First-principles data

[HSE06-D3(BJ)//r2SCAN+rVV10] amorphous Si₃N₄ with 4.3 NH₂ and 4.3 NH per 100 Å² of surface, reaction WF6 → WF5* + F* at a full inhibitor layer of acetylacetone (enol) (bound by Hacac + NH2* → C5H7O2* + NH3; 3.4 per nm²), supercell area of 1.16 nm² (remark: not checked against measurements; its edge-sharing tetrahedra may be unusually reactive; one patch of a glass that a learned potential made; the slab has a lower form): reaction energy (from the separated reactants to the adsorbed products) = 0.26 eV
[r2SCAN+rVV10] W(110) (clean surface), surface W atom (bonded to H and 10 W; level with the adsorbate-free surface's top heavy atom; one of 2 alike) beside the adsorbed product of the step EtSH → SEt* + H* (EtSH dissociates at a bond to H), adsorbed at an areal density of 0.88/nm² (remark: the product may have lower forms): bond length W-H = 1.92 Å, shortest bond length W-W = 2.68 Å, longest bond length W-W = 3.16 Å
[transition-state theory on HSE06-D3(BJ)//r2SCAN+rVV10] amorphous Al₂O₃ surface bearing 7.2 OH groups per nm², reaction O-[C3H9Si]* + MoF6 → O-MoF5* + [C3H9Si]F at a full inhibitor layer of (dimethylamino)trimethylsilane (bound by SiMe3(NMe2) + H* → SiC3H9* + C2H7N; 2.7 per nm²), 1.11 nm² periodic slab, gas held at 10 Pa (remark: not checked against measurements; one patch of a glass that a learned potential made; the slab has a lower form; with estimated vibrations): Arrhenius activation energy of the reaction from the adsorbed state (400 °C) = 1.21 eV, log10 of the rate constant of the reaction from the adsorbed state in s⁻¹ (400 °C) = 1.2, log10 of the reverse rate constant in s⁻¹ (400 °C) = -1.6, log10 of the reaction probability per collision (400 °C) = -11.4
[PBEsol ΔSCF on r2SCAN+rVV10 geometries] Ru(0001) (clean surface), surface Ru atom (bonded to H and 9 Ru, and to C and Si of the adsorbate; level with the adsorbate-free surface's top heavy atom) beside reacted SiMe2Cl2 (split into C2H6ClSi (on Ru) and Cl (on Ru)), adsorbed at an areal density of 0.99/nm² (remark: its lab check passed, but had no case like this; other products may be lower): core-level Ru 3d5/2 binding energy (from the Fermi level, calibrated to one measured line) = 279.76 eV, core-level Ru 3d5/2 binding-energy shift (relative to the substrate's own line) = -0.23 eV
[HSE06 (partly with r2SCAN force constants) + T-matrix and Boltzmann transport] GaInZnO₄ (R3m), vacancy on the O sublattice, ordered structure, O site coordinated by 1 Ga and 3 In, neutral charge state, defect concentration 1×10²⁰ cm⁻³ (remark: the same calculation in r2SCAN missed its lab check; the real, disordered material conducts heat much less well; a lower structure may have been missed; this charge state may not be the stable one): lattice thermal conductivity at 300 K (perpendicular to c) = 20.1 W/(m K), lattice thermal conductivity at 300 K (along c) = 14.9 W/(m K)
[r²SCAN] F at the Σ3 (111)[1-10] symmetric tilt grain boundary in bcc Mo, one solute atom per 0.69 nm² (remark: only its sign was checked against measurements): Rice-Wang change in the work of separation per solute atom (negative if embrittling) (solute left where the cleavage finds it) = -3.02 eV, change in the work of separation per area (solute left where the cleavage finds it) = -0.70 J/m²
[r2SCAN+rVV10 on r2SCAN geometries] fluorinated monoclinic HfO2(001), with 7.6 bridging F per nm², recoil ejection of O from the surface, oxygen at a depth of 1.71 Å from the slab's highest atom, attached through 3 O–Hf bonds, recoiling perpendicularly outward, 0 K, 1.06 nm² cell (remark: not checked against measurements): frozen-atom removal energy (to take neutral O far away with every atom frozen) = 10.08 eV
[r²SCAN] Si-I, oxygen-arsenic pair (Oᵢ–As_Si), charge +1, Cs symmetry, local vibrational mode: the 2nd highest of 2, mostly of atoms other than the defect's O: isotope shift of the harmonic wavenumber (¹⁸O in place of ¹⁶O at the defect's O) = -1.5 cm-1